Simulation summary

rev-vdW-DF2 gives RuF5(g) + 9/2 SiHCl3(g) → RuSi(s) + 9/4 SiCl4(g) + 5/4 SiF4(g) + 9/2 HCl(g) (remark: this method missed its lab check, putting depositions too far uphill) an electronic reaction energy of -8.44 eV, a reaction free energy with each gas at 1 bar (200 °C) of -9.57 eV, a reaction free energy with each gas at 1 bar (300 °C) of -9.79 eV and a reaction free energy with each gas at 1 bar (400 °C) of -10.01 eV.